First-principles data

1. amorphous Ga-Zn oxide (Ga:Zn = 1:1), O atom (neighbours Ga at 1.84 Å (which has 4 O), Zn at 1.92 Å (4 O), Zn at 2.10 Å (4 O), Zn at 2.21 Å (4 O); 2.52 Å from the defect) at interstitial H (charge -1; as H on metal; nearest metals Zn at 1.7 Å, Zn at 1.8 Å, Ga at 2.5 Å, Zn at 3.1 Å and Ga at 3.3 Å): HSE06 ΔSCF on r²SCAN geometries (remark: not checked against measurements; a learned potential made the glass; usually not the lowest form at this charge; without the cell's charged background, about 0.2 eV higher per unit of positive charge) EB(O 1s) − ⟨EB(O 1s, defect-free film)⟩ -0.56 eV